First-principles data

Q: What does HISS+SOC give for ordered In0.6Al0.4As0.4P0.6 [Imm2, orthorhombic]?
A: The theoretical bandgap is 1.9 eV.

Q: What does HSE06 give for Ba2AuO2F [R-3m]?
A: The elastic stiffness c33 is 48.88 GPa, the elastic stiffness c44 is 11.94 GPa, the Poisson's ratio (Hill) is 0.382, the longitudinal acoustic velocity (polycrystalline average) is 3.129 km s⁻¹, the S-wave velocity of the polycrystalline material is 1.367 km s⁻¹ and the Debye temperature ΘD from the average sound velocity is 162.2 K.

Task: estimate the rSCAN result for ordered SrS0.5Se0.5 [R-3m, rhombohedral] (remark: doubtful: it includes the strain energy of another functional's geometry).
Answer: formation energy -2.4 eV/atom

Q: What does r2SCAN give for CdPb4S6Sn [P-3m1, trigonal]?
A: The orientationally averaged effective hole mass (harmonic average) is 0.237 m_e.

Task: estimate the PBEsol result for AlO2SY [P4mm, tetragonal] (lattice parameters set to BiAlO2S values) (remark: without LO-TO splitting).
Answer: highest phonon wavenumber at q = 0 (without LO–TO splitting) 566 cm^-1

Q: What does HSEsol give for MoRh [Cmmm]?
A: The electronic density of states near the Fermi level (within about 0.4 eV) is 0.421 states/eV per atom.

Q: What does rSCAN give for AlB2P2As [Imm2] (at 5 GPa)?
A: The theoretical bandgap is 0.4 eV.

Task: estimate the HISS result for MoPdTi2 [P4/mmm, tetragonal].
Answer: electronic density of states near the Fermi level (within about 0.2 eV) 0.448 states/eV per atom and mean Fermi speed 5.079 10⁵ m/s

Q: What does PBEsol give for ordered PbSe0.5Te0.5 [R-3m, rhombohedral] (biaxially strained by +1.5% in the (0001) plane) (remark: without LO-TO splitting)?
A: The highest phonon wavenumber at q = 0 (without LO–TO splitting) is 134 cm^-1.

Q: What does r2SCAN give for ordered InP0.2As0.4Sb0.4 [R3m, rhombohedral] (remark: without LO-TO splitting)?
A: The highest phonon wavenumber at q = 0 (without LO–TO splitting) is 304 cm^-1.

Task: estimate the PET-OMAD-S (machine-learned potential) result for ordered Mg0.25Cd0.75Te [I-42m, tetragonal].
Answer: modulus of rigidity (Hill average) 12.01 GPa, isotropic Young's modulus in the Voigt–Reuss–Hill (VRH) scheme 32.62 GPa, elastic stiffness c11 47.74 GPa, elastic stiffness c12 33.61 GPa, elastic stiffness c13 33.62 GPa and elastic stiffness c33 47.75 GPa

Task: estimate the PBEsol result for titanium monoselenide [P6_3/mmc, hexagonal] (+0.5% uniaxial strain parallel to [0001]) (remark: without LO-TO splitting).
Answer: highest phonon wavenumber at q = 0 (without LO–TO splitting) 271 cm^-1